DFT results

According to PBEsol, random substitution of silicon by tin in TiSi₂ (titanium disilicide) [Fddd] (Si-site fraction 9%, overall site fraction 6.2/100) has a typical Sn–Sn nearest-neighbor distance of 3.18 angstrom, a typical nearest-neighbor distance from Sn to Ti of 2.65 angstrom, a typical nearest-neighbor distance from Sn to Si of 2.68 angstrom, a typical Ti–Ti nearest-neighbor distance of 3.15 angstrom, a typical nearest-neighbor distance from Ti to Si of 2.53 angstrom and a typical Si–Si nearest-neighbor distance of 2.52 angstrom.